{"compound": "CoSi2", "space_group": "Fm-3m, #225", "system": "off-center W on Co's site", "method": "RPBE + defect scattering theory", "remark": "not checked against measurements", "residual resistivity in the dilute limit [μΩ cm per at.%]": 21.4}
{"compound": "Al2Y", "space_group": "Fd-3m", "system": "interstitial Cl", "method": "r2SCAN + defect scattering theory", "remark": "not checked against measurements", "residual resistivity in the dilute limit [μΩ cm per at.%]": 41.3}
{"compound": "LuSi", "space_group": "Cmcm", "system": "off-center Cl on Si's site", "method": "RPBE + defect scattering theory", "remark": "not checked against measurements", "residual resistivity in the dilute limit (averaged over directions) [μΩ cm per at.%]": 31.7}
{"compound": "NiSi2", "space_group": "Fm-3m, #225", "system": "Pt interstitial defect (Pt_i)", "method": "r2SCAN + defect scattering theory", "remark": "not checked against measurements; the real crystal may never be dilute in its defects", "residual resistivity in the dilute limit [μΩ cm per at.%]": 25.5}
{"compound": "CaSi", "space_group": "Cmcm, #63", "system": "off-center O on Si's site", "method": "r2SCAN + defect scattering theory", "remark": "not checked against measurements; a host atom left its site as it relaxed", "residual resistivity in the dilute limit (averaged over directions) [μΩ cm per at.%]": 68.1, "residual resistivity in the dilute limit (along a) [μΩ cm per at.%]": 59.8, "residual resistivity in the dilute limit (along b) [μΩ cm per at.%]": 99.4, "residual resistivity in the dilute limit (along c) [μΩ cm per at.%]": 44.9}
{"compound": "NiSi", "space_group": "Pnma, #62", "system": "Si-site Pd (PdSi)", "method": "RPBE + defect scattering theory", "remark": "not checked against measurements", "residual resistivity in the dilute limit (averaged over directions) [μΩ cm per at.%]": 12.1}
{"compound": "TiSi2", "space_group": "Fddd, #70", "system": "S interstitial defect (S_i), lattice parameters ordered a < b < c", "method": "RPBE + defect scattering theory", "remark": "not checked against measurements; a host atom left its site as it relaxed", "residual resistivity in the dilute limit (averaged over directions) [μΩ cm per at.%]": 15.0}
{"compound": "LaSi2", "space_group": "I4_1/amd, #141", "system": "Cl interstitial defect (Cl_i)", "method": "LAK + defect scattering theory", "remark": "not checked against measurements", "residual resistivity in the dilute limit (averaged over directions) [μΩ cm per at.%]": 22.3}